At the HSE level, AlF6Lu (space group Fm-3m) shows an E_form of -3.99 eV/atom.
At the r²SCAN level, HfInPt2Y (space group P42/mnm) shows an E_form of -1.08 eV/atom.
According to r2SCAN+rVV10, CsBiHg2Cl6 (space group Pc) has an E_form of -1.27 eV/atom.
At the r2SCAN+rVV10 level, Ni6GeBi3S4 (space group Cm) shows an E_form of -0.33 eV/atom.